Calculated properties

* diamond-cubic Ge (Fd-3m), interstitial Mn, at the measured lattice, charge +2, spin 5/2, about Td symmetry, nucleus: Ge with 4 Ge at 2.44 to 2.45 Å, 4.71 Å from the atom with the most spin, mean of 12 alike: DFT-HSE06 (remark: the isotropic part lacks core polarization) ⁷³Ge hyperfine principal value A1 (ordered by increasing magnitude) -0.56 MHz, ⁷³Ge principal hyperfine coupling constant of intermediate magnitude -0.57 MHz, principal ⁷³Ge HFCC of greatest magnitude -0.78 MHz